DFT results

An Ir-on-Si substitution in α-quartz silica (P3₂21) (charge 0, spin 3/2, about C1 symmetry, nucleus: Ir with 4 O at 1.84 to 1.86 Å, part of the defect and with the most spin) was studied in DD-PBE0 on HSE06 geometries (remark: transition-metal guests' couplings missed their lab check; much of the isotropic part may be the PAW potential's error; the PAW potential made test molecules' isotropic parts too large; the orbital term is left out, and may be large; the isotropic part lacks core polarization), where its isotropic ¹⁹³Ir hyperfine coupling a equals -116 MHz.